Compound & Case & Functional & Remark & Segregation energy at the most favourable site relative to the corresponding bulk CoSi$_{2}$ site, negative if bound [eV] \\
\hline
Co substituting for Si at the Σ11 (113)[1-10] symmetric tilt grain boundary in fluorite CoSi2 & 1.07 solute atoms per nm² & RPBE & not checked against measurements & -1.02 \\